Computed values

hilgardite-1A (Ca2H2B5O10Cl) in P1, neutral O vacancy (site 5 of 10), 40-atom cell / TASK / calculated widest gap near the Fermi level: 6.053 eV / calculated gap between filled and empty levels: 6.053 eV
InGa3Al4P8 in R3m, no. 160, neutral Ga_{Al} defect (site 2 of 4), cell size N_atoms = 48 / HSE06 / calculated widest gap near the Fermi level: 1.893 eV / calculated gap between filled and empty levels: 1.893 eV